Calculated properties

formula; space group; method; states at the Fermi level [per eV per atom]
La₅In₃S; P-1; DFT (r2SCAN); 0.83
La₃Pt; Pnma; DFT (r2SCAN); 0.84
ordered Ba₀.₂₅Ca₀.₇₅Au; P4/mmm; DFT (r2SCAN); 0.65
Ca₂Zn₃; Immm; DFT (r2SCAN); 0.55
Sr₂PtRuO₆; C2/m; DFT (r2SCAN); 0.16
Sr₁₂MgZn₅; Immm; DFT (r2SCAN); 0.78
LuCoC; P4₂/mmc; DFT (r2SCAN); 0.34
Sc₆WBi₂; P-62m; DFT (r2SCAN); 0.34